Formula & Case & Functional & Remark & Result \\
\hline
β-Si$_{3}$N$_{4}$(0001) passivated by 6.0 NH$_{2}$ and 6.0 NH per nm² & etch step (*N)Si(OH)3 + HCOOH(g) → *NH + Si(OCHO)(OH)3(g) (HCOOH breaking the last Si-N back bond; once the site has reacted with 2 H2O), 1.50 nm² cell & transition-state theory on HSE06-D3(BJ)//r2SCAN+rVV10 & r2SCAN+rVV10 missed its lab check on barriers & log10 of the rate of crossing the barrier in s⁻¹ (from the gas at 1 Torr, per free site, 250 °C) -9.0; log10 of the rate of crossing the barrier in s⁻¹ (from the gas at 1 Torr, per free site, 600 °C) -5.3; log10 of the rate constant of crossing the barrier in s⁻¹ (from the adsorbed state, 25 °C) -18.1; log10 of the rate constant of crossing the barrier in s⁻¹ (from the adsorbed state, 250 °C) -5.2; log10 of the rate constant of crossing the barrier in s⁻¹ (from the adsorbed state, 600 °C) 1.8 \\
Si(100)-(2×1) passivated with one Cl per dimer atom (two per dimer) & etch step (*Ge)2SiCl2 + Cl2(g) → (*Ge)SiCl3 + *GeCl (Cl2 breaking the Si-Ge back bond; once the site has reacted with 1 Cl2; Ge in place of two of the site's Si neighbours), 1.18 nm² cell & transition-state theory on HSE06-D3(BJ)//r2SCAN+rVV10 & r2SCAN+rVV10 missed its lab check on barriers; a lower path may exist; includes the strain of a crowded layer & log10 of the rate of crossing the barrier in s⁻¹ (from the gas at 1 Torr, per free site, 25 °C) -5.3; log10 of the rate of crossing the barrier in s⁻¹ (from the gas at 1 Torr, per free site, 250 °C) -2.0; log10 of the rate of crossing the barrier in s⁻¹ (from the gas at 1 Torr, per free site, 600 °C) -0.1; log10 of the rate constant of crossing the barrier in s⁻¹ (from the adsorbed state, 25 °C) 1.3; log10 of the rate constant of crossing the barrier in s⁻¹ (from the adsorbed state, 250 °C) 5.6 \\